Relaxed structures from a DFT study of these cases:
- an O vacancy with added H near the interface of SiO2 on Si(001)
- an O vacancy near the interface of SiO2 on Si(001)

They can include metastable forms and reference structures, such as a clean host or a free molecule. Learned potentials proposed many of the starting structures, and made any amorphous part.

A periodic cell (H7O85Si166, charge +3), relaxed in r2SCAN:
258
Lattice="12.1738 0 0 0 12.1738 0 -0.3008 0.1299 29.8115" pbc="T T T"
O 5.966 6.066 0.085
Si 9.372 11.246 0.063
O 3.815 1.393 0.211
Si 2.461 8.943 0.356
Si 2.261 0.939 0.495
O 10.414 10.07 0.453
Si 4.472 5.556 0.582
Si 7.46 6.619 0.631
Si 11.718 7.667 0.589
Si 7.12 10.571 0.58
Si 5.301 1.928 0.657
Si 11.901 3.914 0.695
Si 9.548 3.281 0.86
O 9.897 0.29 0.984
Si 2.324 10.984 1.678
Si 3.52 7.34 1.82
Si 6.119 0.072 1.901
Si 1.103 2.445 1.938
Si 7.198 8.594 1.901
Si 10.896 9.428 1.9
Si 4.814 3.743 2.05
Si 8.409 4.963 2.008
Si 12.099 5.863 1.983
Si 9.661 1.381 2.181
Si 0.515 10.399 3.134
Si 4.181 11.554 3.118
Si 1.765 6.634 3.236
Si 5.331 8.003 3.216
Si 2.922 3.129 3.288
Si 9.035 9.075 3.303
Si 7.808 0.675 3.405
Si 11.573 1.774 3.425
Si 6.642 4.277 3.384
Si 10.239 5.54 3.367
Si 1.127 8.544 4.545
Si 3.556 1.209 4.557
Si 5.987 6.167 4.634
Si 4.754 9.795 4.619
Si 10.874 3.666 4.69
Si 2.356 4.901 4.716
Si 9.646 7.332 4.749
Si 8.446 10.949 4.656
Si 12.125 12.099 4.706
Si 7.209 2.466 4.769
Si 1.781 0.592 5.999
Si 5.339 1.825 6.007
Si 0.517 4.291 6.038
Si 4.198 5.51 6.024
Si 7.799 6.719 6.046
Si 11.518 7.955 6.004
Si 2.935 9.147 5.963
Si 6.599 10.354 5.992
Si 10.263 11.542 6.029
Si 9.061 3.057 6.065
Si 9.669 1.213 7.393
Si 1.144 2.434 7.364
Si 4.777 3.658 7.38
Si 8.427 4.886 7.407
Si 12.096 6.123 7.39
Si 3.564 7.338 7.373
Si 7.202 8.545 7.402
Si 10.88 9.742 7.41
Si 2.362 10.955 7.379
Si 5.99 12.181 7.37
Si 7.822 0.617 8.725
Si 11.493 1.838 8.734
Si 2.961 3.051 8.735
Si 6.603 4.252 8.749
Si 10.268 5.499 8.741
Si 1.753 6.703 8.741
Si 0.531 10.377 8.746
Si 4.177 11.56 8.741
Si 5.39 7.919 8.757
Si 9.043 9.128 8.759
Si 3.57 1.225 10.101
Si 7.229 2.435 10.108
Si 10.894 3.67 10.102
Si 2.37 4.871 10.107
Si 5.989 6.074 10.122
Si 9.631 7.286 10.123
Si 1.126 8.53 10.082
Si 4.789 9.75 10.111
Si 8.437 10.977 10.095
Si -0.072 12.208 10.111
Si 11.479 7.902 11.44
Si 2.95 9.118 11.433
Si 10.259 11.608 11.448
Si 1.745 0.639 11.48
Si 5.401 1.822 11.457
Si 9.059 3.069 11.456
Si 0.568 4.239 11.468
Si 4.178 5.464 11.506
Si 7.814 6.659 11.501
Si 6.614 10.378 11.461
Si 10.833 9.741 12.749
Si 9.678 1.271 12.823
Si -0.031 6.077 12.786
Si 3.551 7.323 12.829
Si 7.181 8.525 12.788
Si 2.343 10.941 12.764
Si 6.014 12.2 12.841
Si 1.181 2.45 12.903
Si 4.807 3.619 12.855
Si 8.428 4.831 12.896
Si 10.357 5.445 14.142
Si 8.992 9.192 14.114
Si 0.492 10.31 14.078
Si 4.146 11.538 14.131
Si 7.851 0.719 14.189
Si 11.487 1.856 14.226
Si 1.761 6.647 14.213
Si 5.369 7.961 14.177
Si 3.047 2.988 14.291
Si 6.579 4.205 14.288
Si 9.665 7.317 15.365
Si -0.114 12.104 15.446
Si 5.961 6.142 15.5
Si 1.142 8.517 15.502
Si 8.389 11.032 15.479
Si 3.601 1.085 15.625
Si 10.916 3.683 15.631
Si 2.514 4.875 15.603
Si 4.783 9.779 15.554
Si 7.152 2.374 15.763
Si 11.278 8.39 16.647
Si 7.916 6.581 16.677
Si 1.774 0.113 16.804
Si 2.851 9.375 16.846
Si 6.439 10.926 16.8
Si 10.309 11.324 16.794
Si 8.889 3.55 16.901
Si 0.666 4.345 16.908
Si 5.536 1.046 17.016
Si 4.297 5.561 17.04
O 8.291 5.062 17.144
O 10.777 9.795 17.276
O 2.299 10.826 17.342
O 0.332 5.846 17.526
H 4.78 4.33 17.732
O 7.878 7.647 17.906
H 10.094 12.135 18.017
O 1.234 0.841 18.151
O 1.019 3.441 18.22
O 3.062 8.427 18.169
O 6.881 10.164 18.193
H 11.288 7.761 18.273
O 9.28 3.131 18.433
Si 4.138 7.302 18.668
Si 11.696 6.352 18.811
Si 7.035 8.679 18.831
O 5.547 8.061 18.937
Si 1.572 2.146 19.034
O 10.334 5.559 19
Si 4.584 1.367 19.21
O 3.184 2.229 19.192
Si 9.669 4.187 19.61
O 4.285 12.043 19.788
O 0.432 6.575 20.082
O 3.696 6.736 20.137
O 5.591 2.167 20.187
O 7.85 8.821 20.21
O 0.786 2.007 20.436
O 8.388 4.66 20.425
O 10.82 3.511 20.475
H 2.092 11.041 20.573
O 6.058 5.742 20.764
O 7.972 1.493 21.033
Si 3.425 11.408 21.044
O 10.561 0.942 21.07
O 8.727 11.172 21.101
Si 11.534 2.241 21.165
H 2.433 8.128 21.176
Si 4.701 6.373 21.385
Si 6.533 2.053 21.502
Si 7.248 4.949 21.516
Si 8.105 9.74 21.53
Si 9.097 0.482 21.612
Si 0.533 7.071 21.642
O 4.159 10.097 21.649
O 1.689 8.18 21.783
O 11.285 7.729 21.999
O 6.715 3.541 22.11
O 3.332 0.364 22.197
O 5.063 7.724 22.179
O 4.003 5.253 22.302
O 6.682 9.885 22.264
O 9.148 9.071 22.544
O 5.849 1.093 22.62
O 0.78 5.757 22.551
Si 5.213 9.288 22.563
O 11.761 2.669 22.703
O 7.754 5.88 22.741
O 9.922 4.568 23.15
O 9.027 0.592 23.225
Si 4.325 1.15 23.197
O 3.874 2.695 23.152
Si 10.367 8.273 23.208
Si 3.856 4.242 23.558
Si 10.976 3.54 23.823
Si 8.94 5.668 23.824
Si 1.058 5.364 24.099
O 9.753 7.039 24.066
O 2.423 4.537 24.232
O 11.282 9.171 24.201
O 4.973 9.449 24.165
O 11.285 0.251 24.431
Si 9.842 0.964 24.562
O 4.243 0.465 24.669
O 10.104 2.548 24.749
O -0.123 4.404 24.663
O 5.021 4.514 24.657
O 1.69 12.007 24.945
O 1.134 6.72 24.961
O 4.795 7.061 25.101
O 8.375 5.128 25.23
Si 5.426 8.516 25.416
O 7.053 8.493 25.571
Si 0.209 12.172 25.576
Si 3.079 0.118 25.74
Si 4.934 5.629 25.826
Si 11.17 9.4 25.81
O 9.042 0.459 25.852
O 9.576 9.436 26.068
O -0.259 10.772 26.282
Si 1.106 7.401 26.423
O 0.297 1.335 26.538
O 2.25 8.545 26.471
O 11.853 8.154 26.611
Si 8.061 9.268 26.581
O 2.901 1.414 26.711
Si 7.735 5.073 26.7
O 3.665 5.264 26.741
O 6.266 5.742 26.727
O 3.303 11.029 26.724
O 4.813 8.985 26.848
O 7.442 10.752 26.793
O 7.454 3.547 27.142
Si 8.272 12.094 27.14
Si 3.32 9.494 27.214
Si 1.541 1.948 27.413
O 1.363 6.226 27.535
O 1.724 3.567 27.59
O 7.264 1.024 27.744
O 8.72 5.862 27.73
Si 2.451 5.025 27.76
O 8.164 8.473 27.992
O 9.329 11.726 28.317
Si 7.282 2.514 28.356
Si 8.728 7.146 28.739
O 3.018 9.381 28.816
O 1.262 1.238 28.857
H -0.149 4.282 29.107
O 5.891 2.619 29.211
O 3.125 5.18 29.243
H 6.014 10.478 29.163
O 8.551 2.796 29.318
O 10.258 7.404 29.297
O 0.664 8.446 29.805

A periodic cell (H7O85Si166, charge +2, net moment 1 μB), relaxed in r2SCAN:
258
Lattice="12.1738 0 0 0 12.1738 0 -0.3008 0.1299 29.8115" pbc="T T T"
O 5.966 6.079 0.069
Si 9.349 11.23 0.15
O 3.793 1.402 0.187
Si 2.439 8.942 0.384
Si 2.25 0.921 0.528
O 10.402 10.058 0.484
Si 4.481 5.555 0.61
Si 7.454 6.624 0.64
Si 11.717 7.661 0.627
Si 7.1 10.571 0.638
Si 5.274 1.935 0.668
Si 11.897 3.912 0.706
Si 9.55 3.28 0.867
O 9.894 0.28 1.042
Si 2.314 10.983 1.661
Si 3.508 7.341 1.798
Si 6.098 0.1 1.907
Si 1.107 2.445 1.927
Si 7.195 8.588 1.919
Si 10.902 9.415 1.929
Si 4.815 3.747 2.049
Si 8.408 4.972 2.007
Si 12.095 5.86 1.976
Si 9.657 1.406 2.211
Si 0.505 10.431 3.147
Si 4.159 11.58 3.127
Si 1.755 6.656 3.242
Si 5.31 8.022 3.218
Si 2.907 3.164 3.292
Si 9.024 9.105 3.324
Si 7.789 0.715 3.416
Si 11.574 1.812 3.438
Si 6.634 4.306 3.388
Si 10.232 5.571 3.369
Si 3.533 1.246 4.54
Si 1.115 8.57 4.525
Si 5.979 6.201 4.622
Si 4.74 9.825 4.604
Si 8.429 10.988 4.648
Si 10.866 3.706 4.683
Si 2.355 4.94 4.707
Si 9.639 7.36 4.748
Si 12.117 12.133 4.701
Si 7.194 2.51 4.771
Si 1.767 0.646 5.997
Si 5.316 1.869 5.999
Si 0.508 4.343 6.035
Si 4.188 5.563 6.022
Si 7.783 6.767 6.043
Si 11.509 8.001 6.001
Si 2.916 9.19 5.95
Si 6.579 10.402 5.984
Si 10.249 11.591 6.022
Si 9.051 3.106 6.063
Si 5.972 0.056 7.353
Si 9.659 1.263 7.376
Si 1.133 2.492 7.353
Si 4.766 3.714 7.361
Si 8.415 4.94 7.396
Si 12.086 6.174 7.38
Si 3.55 7.394 7.358
Si 7.188 8.601 7.384
Si 10.864 9.793 7.395
Si 2.346 11.005 7.357
Si 7.809 0.674 8.706
Si 11.48 1.904 8.724
Si 2.949 3.123 8.721
Si 6.586 4.317 8.737
Si 10.248 5.573 8.736
Si 1.737 6.775 8.733
Si 5.367 7.997 8.742
Si 9.022 9.195 8.747
Si 0.515 10.445 8.73
Si 4.157 11.621 8.725
Si -0.094 0.101 10.096
Si 3.558 1.294 10.073
Si 7.22 2.497 10.08
Si 10.878 3.742 10.087
Si 2.362 4.947 10.091
Si 5.97 6.154 10.094
Si 9.611 7.366 10.117
Si 1.11 8.609 10.07
Si 4.775 9.825 10.103
Si 8.418 11.044 10.085
Si 1.732 0.715 11.448
Si 5.397 1.884 11.427
Si 9.039 3.142 11.437
Si 0.551 4.335 11.448
Si 11.453 8.017 11.428
Si 2.926 9.218 11.425
Si 10.239 11.68 11.441
Si 4.164 5.557 11.488
Si 7.773 6.763 11.484
Si 6.596 10.46 11.457
Si 6.008 0.111 12.842
Si 9.647 1.345 12.814
Si 4.812 3.695 12.8
Si 8.387 4.919 12.847
Si -0.049 6.189 12.754
Si 3.557 7.428 12.815
Si 7.159 8.625 12.802
Si 10.813 9.841 12.777
Si 2.317 11.041 12.764
Si 1.154 2.531 12.861
Si 10.291 5.621 14.064
Si 8.967 9.277 14.131
Si 0.478 10.437 14.095
Si 4.129 11.64 14.117
Si 7.839 0.791 14.215
Si 11.475 1.923 14.194
Si 3.049 3.049 14.203
Si 1.715 6.853 14.184
Si 5.342 8.074 14.202
Si 6.564 4.273 14.259
Si 2.584 5 15.439
Si 9.711 7.452 15.397
Si 10.794 3.79 15.499
Si 5.998 6.221 15.467
Si 8.371 11.106 15.523
Si -0.147 12.213 15.495
Si 3.592 1.196 15.606
Si 1.066 8.677 15.56
Si 4.724 9.904 15.589
Si 7.144 2.476 15.771
Si 0.539 4.753 16.365
Si 7.956 6.656 16.651
Si 1.742 0.355 16.825
Si 6.406 11.004 16.827
Si 10.29 11.376 16.846
Si 8.871 3.661 16.927
Si 11.294 8.396 16.861
Si 2.766 9.593 16.89
Si 5.511 1.139 17.021
Si 4.282 5.67 16.955
O 8.362 5.184 17.261
O 10.749 9.87 17.357
O 2.241 11.062 17.442
O 0.489 5.74 17.662
H 4.662 4.48 17.775
O 7.796 7.748 17.848
O 1.246 1.365 18.028
H 10.066 12.219 18.049
O 3.049 8.599 18.217
O 6.762 10.213 18.247
O 9.324 3.119 18.397
Si 4.116 7.427 18.532
Si 6.979 8.72 18.827
O 5.509 8.036 19.032
O 1.09 3.78 19.202
Si 0.278 5.186 19.183
Si 4.626 1.358 19.256
Si 1.605 2.229 19.349
O 10.864 5.116 19.397
O 3.221 2.204 19.48
Si 9.773 3.944 19.722
O 4.357 12.001 19.772
O 3.696 6.633 20.064
O 5.73 2.077 20.197
O 0.959 6.257 20.212
H 2.724 6.461 20.19
O 7.777 8.754 20.217
O 8.492 4.626 20.411
O 0.781 1.622 20.605
O 10.608 2.929 20.609
H 2.223 10.884 20.585
O 6.08 5.659 20.788
Si 3.541 11.334 21.029
O 8.095 1.418 21.153
O 8.592 11.061 21.153
O 10.642 0.521 21.41
Si 11.54 1.867 21.36
Si 4.743 6.278 21.433
Si 6.63 1.977 21.54
Si 7.335 4.886 21.501
Si 8.135 9.577 21.56
O 4.361 10.077 21.638
Si 9.077 0.283 21.774
Si 0.677 6.793 21.752
O 11.469 7.577 21.94
O 1.969 7.741 22.001
O 6.801 3.485 22.105
O 3.395 0.282 22.184
O 5.035 7.644 22.174
O 3.936 5.175 22.268
O 9.332 8.921 22.387
O 6.814 9.606 22.475
O 5.902 1.037 22.648
Si 5.272 9.192 22.619
O 0.686 5.464 22.658
O 7.832 5.819 22.724
O 11.819 2.518 22.812
H 1.994 8.257 22.811
O 3.912 2.629 23.102
Si 10.509 8.141 23.13
Si 4.364 1.083 23.196
O 9.988 4.467 23.165
O 8.903 0.354 23.38
Si 3.852 4.157 23.559
Si 9.01 5.585 23.823
Si 10.975 3.399 23.883
O 9.869 6.938 24.004
O 11.383 9.062 24.143
Si 1.033 5.165 24.217
O 4.904 9.359 24.187
O 2.43 4.386 24.273
O 11.253 0.18 24.457
Si 9.79 0.84 24.638
O 5.036 4.479 24.61
O 4.243 0.417 24.666
O 10.002 2.439 24.724
O -0.137 4.212 24.803
O 1.68 11.965 24.911
O 1.135 6.586 24.968
O 4.789 6.996 25.108
O 8.432 5.095 25.237
Si 5.41 8.451 25.452
O 7.036 8.462 25.557
Si 0.207 12.107 25.579
Si 3.067 12.234 25.729
Si 4.947 5.558 25.827
Si 11.186 9.312 25.758
O 9.58 9.374 25.942
O 9.077 0.411 25.983
O -0.234 10.674 26.241
Si 1.107 7.311 26.431
O 2.244 8.465 26.433
O 0.301 1.261 26.542
Si 8.085 9.224 26.549
O 11.844 8.057 26.566
O 2.892 1.341 26.708
Si 7.771 5.018 26.713
O 3.679 5.167 26.724
O 6.295 5.681 26.689
O 3.287 10.942 26.665
O 7.46 10.699 26.791
O 4.791 8.912 26.874
O 7.474 3.49 27.131
Si 3.289 9.428 27.22
Si 8.243 12.045 27.228
Si 1.541 1.878 27.44
O 1.384 6.145 27.53
O 1.744 3.5 27.588
O 8.731 5.816 27.747
O 7.222 0.984 27.777
Si 2.48 4.951 27.785
O 8.224 8.421 27.936
Si 7.264 2.486 28.381
O 9.293 11.686 28.394
Si 8.744 7.116 28.758
O 2.967 9.352 28.799
O 1.25 1.174 28.868
H -0.169 4.3 29.114
O 5.866 2.627 29.204
O 3.16 5.143 29.24
H 6.039 10.489 29.187
O 8.536 2.774 29.33
O 10.265 7.39 29.308
O 0.645 8.447 29.797

A periodic cell (H7O85Si166, charge +3), relaxed in r2SCAN:
258
Lattice="12.1738 0 0 0 12.1738 0 -0.3008 0.1299 29.8115" pbc="T T T"
O 5.967 6.074 0.072
Si 9.351 11.227 0.143
O 3.793 1.397 0.191
Si 2.442 8.939 0.381
Si 2.249 0.919 0.524
O 10.4 10.049 0.479
Si 4.482 5.551 0.608
Si 7.456 6.62 0.638
Si 11.72 7.657 0.622
Si 7.102 10.566 0.631
Si 5.275 1.929 0.667
Si 11.897 3.907 0.703
Si 9.55 3.273 0.862
O 9.899 0.269 1.046
Si 2.314 10.98 1.659
Si 3.51 7.338 1.798
Si 6.1 0.092 1.904
Si 1.106 2.441 1.926
Si 7.196 8.584 1.916
Si 10.901 9.411 1.923
Si 4.815 3.742 2.049
Si 8.409 4.965 2.006
Si 12.097 5.855 1.975
Si 9.658 1.399 2.208
Si 0.506 10.425 3.142
Si 4.16 11.573 3.123
Si 1.757 6.65 3.24
Si 5.312 8.016 3.216
Si 2.907 3.158 3.289
Si 9.025 9.098 3.32
Si 7.79 0.708 3.412
Si 11.575 1.806 3.436
Si 6.634 4.3 3.386
Si 10.234 5.564 3.366
Si 3.534 1.239 4.535
Si 1.115 8.564 4.52
Si 5.98 6.194 4.62
Si 4.74 9.818 4.6
Si 8.43 10.98 4.643
Si 10.868 3.699 4.68
Si 2.356 4.933 4.705
Si 9.64 7.353 4.745
Si 12.118 12.125 4.698
Si 7.196 2.501 4.768
Si 2.916 9.182 5.946
Si 1.769 0.638 5.992
Si 5.316 1.861 5.994
Si 0.51 4.335 6.032
Si 4.19 5.554 6.019
Si 7.784 6.759 6.039
Si 11.51 7.994 5.997
Si 6.579 10.394 5.979
Si 10.249 11.583 6.017
Si 9.053 3.098 6.058
Si 5.972 0.046 7.347
Si 1.136 2.483 7.348
Si 9.659 1.254 7.371
Si 4.768 3.704 7.358
Si 8.417 4.931 7.39
Si 12.087 6.166 7.375
Si 3.549 7.386 7.352
Si 7.189 8.594 7.38
Si 10.865 9.785 7.39
Si 2.349 10.997 7.354
Si 7.807 0.664 8.698
Si 11.481 1.895 8.716
Si 2.951 3.111 8.719
Si 6.59 4.305 8.732
Si 10.25 5.563 8.73
Si 1.738 6.764 8.728
Si 5.367 7.989 8.735
Si 9.023 9.188 8.742
Si 0.516 10.438 8.724
Si 4.159 11.615 8.724
Si -0.091 0.094 10.091
Si 3.562 1.284 10.078
Si 7.217 2.482 10.074
Si 10.877 3.73 10.079
Si 2.366 4.935 10.085
Si 5.972 6.145 10.082
Si 9.612 7.357 10.109
Si 1.113 8.601 10.062
Si 4.779 9.815 10.1
Si 8.419 11.036 10.079
Si 5.398 1.877 11.434
Si 9.037 3.123 11.426
Si 0.554 4.316 11.437
Si 11.455 8.004 11.416
Si 2.928 9.206 11.419
Si 10.239 11.683 11.433
Si 1.727 0.711 11.451
Si 4.173 5.539 11.477
Si 7.774 6.752 11.473
Si 6.6 10.458 11.458
Si -0.048 6.172 12.734
Si 6.012 0.103 12.849
Si 9.648 1.339 12.819
Si 4.807 3.688 12.809
Si 8.369 4.896 12.825
Si 3.576 7.413 12.794
Si 7.149 8.61 12.795
Si 10.814 9.834 12.755
Si 2.334 11.033 12.758
Si 1.154 2.523 12.869
Si 10.293 5.558 14.021
Si 8.96 9.307 14.112
Si 0.467 10.455 14.077
Si 4.133 11.638 14.126
Si 7.843 0.791 14.224
Si 11.472 1.923 14.203
Si 3.043 3.043 14.217
Si 1.742 6.792 14.151
Si 5.341 8.064 14.21
Si 6.563 4.262 14.264
Si 9.62 7.376 15.31
Si 10.795 3.787 15.519
Si 2.579 4.981 15.475
Si 5.983 6.207 15.476
Si 1.201 8.665 15.487
Si 8.369 11.108 15.546
Si -0.14 12.216 15.509
Si 3.597 1.193 15.615
Si 4.743 9.906 15.594
Si 7.144 2.474 15.782
Si 0.521 4.794 16.39
Si 11.288 8.497 16.41
Si 7.918 6.649 16.684
Si 1.751 0.358 16.837
Si 8.868 3.659 16.942
Si 2.81 9.611 16.921
Si 6.404 11.015 16.853
Si 10.305 11.353 16.853
Si 5.508 1.149 17.039
Si 4.281 5.659 16.978
O 10.794 9.785 17.244
O 8.364 5.188 17.274
O 2.235 11.056 17.453
O 0.423 5.842 17.648
H 4.668 4.467 17.791
O 7.818 7.776 17.846
O 1.24 1.361 18.033
H 10.117 12.079 18.133
O 3.055 8.593 18.224
O 6.759 10.222 18.267
O 9.32 3.12 18.411
Si 4.121 7.417 18.552
Si 6.987 8.729 18.844
O 5.522 8.028 19.022
O 1.061 3.817 19.102
Si 0.249 5.228 19.163
Si 4.606 1.387 19.267
Si 1.595 2.274 19.325
O 10.835 5.147 19.372
O 3.212 2.262 19.451
Si 9.76 3.969 19.73
O 4.309 12.032 19.766
O 3.696 6.645 20.078
O 5.714 2.094 20.206
O 0.939 6.264 20.214
H 2.725 6.486 20.213
O 7.787 8.759 20.226
O 8.474 4.649 20.405
O 0.783 1.698 20.599
O 10.613 2.984 20.628
H 2.201 10.897 20.607
O 6.072 5.667 20.802
Si 3.519 11.356 21.041
O 8.085 1.418 21.133
O 8.623 11.066 21.144
O 10.647 0.557 21.377
Si 11.54 1.906 21.366
Si 6.627 1.982 21.543
Si 7.33 4.895 21.513
Si 4.744 6.294 21.46
Si 8.142 9.594 21.57
O 4.356 10.103 21.637
Si 9.086 0.301 21.759
Si 0.666 6.796 21.763
O 11.457 7.578 21.947
O 1.96 7.746 21.991
O 6.808 3.488 22.109
O 3.384 0.308 22.189
O 5.039 7.674 22.168
O 3.931 5.199 22.293
O 9.324 8.925 22.405
O 6.81 9.646 22.463
O 5.899 1.039 22.646
Si 5.271 9.222 22.621
O 0.688 5.466 22.664
O 7.83 5.828 22.732
O 11.814 2.528 22.828
H 2.001 8.254 22.807
O 3.923 2.645 23.105
Si 10.505 8.145 23.145
Si 4.364 1.096 23.204
O 9.981 4.47 23.175
O 8.916 0.38 23.362
Si 3.85 4.168 23.578
Si 9.005 5.59 23.835
Si 10.969 3.408 23.901
O 9.867 6.942 24.017
O 11.385 9.066 24.148
Si 1.03 5.172 24.228
O 4.909 9.376 24.189
O 2.424 4.385 24.285
O 11.255 0.185 24.455
Si 9.792 0.845 24.638
O 5.036 4.487 24.625
O 4.244 0.425 24.669
O 10.002 2.444 24.743
O -0.143 4.225 24.816
O 1.683 11.97 24.913
O 1.135 6.595 24.971
O 4.796 7.005 25.103
O 8.422 5.098 25.243
Si 5.414 8.461 25.451
O 7.04 8.467 25.551
Si 0.208 12.114 25.579
Si 3.067 12.239 25.733
Si 4.948 5.574 25.836
Si 11.188 9.32 25.764
O 9.581 9.382 25.945
O 9.064 0.399 25.968
O -0.233 10.683 26.245
Si 1.107 7.319 26.436
O 2.247 8.47 26.436
O 0.3 1.27 26.539
O 11.845 8.066 26.572
Si 8.086 9.223 26.55
O 2.893 1.348 26.711
Si 7.764 5.02 26.72
O 3.675 5.189 26.729
O 6.294 5.694 26.702
O 3.289 10.948 26.669
O 7.456 10.694 26.802
O 4.795 8.917 26.873
O 7.463 3.491 27.132
Si 3.294 9.432 27.221
Si 8.241 12.043 27.225
Si 1.54 1.886 27.438
O 1.379 6.152 27.536
O 1.744 3.507 27.587
O 7.221 0.983 27.775
Si 2.477 4.959 27.786
O 8.733 5.807 27.755
O 8.226 8.414 27.934
Si 7.262 2.483 28.379
O 9.296 11.692 28.39
Si 8.748 7.111 28.757
O 2.973 9.352 28.802
O 1.248 1.181 28.867
H -0.165 4.294 29.112
O 5.866 2.623 29.208
O 3.157 5.143 29.244
H 6.035 10.48 29.186
O 8.536 2.77 29.327
O 10.268 7.384 29.308
O 0.649 8.443 29.797
